First-principles data

Task: estimate the ωB97M-V//ωB97X-D3(BJ) result for the gas-phase EI fragmentation pathway IrH(PF₃)₂ + e⁻ → Ir(PF₃)₂ + H⁺ + 2e⁻ (remark: not checked against measurements).
Answer: 0 K thermochemical threshold energy 16.71 eV

Task: estimate the ωB97M-V//ωB97X-D3(BJ) result for the dissociative attachment of a free electron to SiClI₂ (gas phase, products SiI₂⁻ and Cl) (remark: not checked against measurements).
Answer: 0 K thermochemical threshold energy 1.16 eV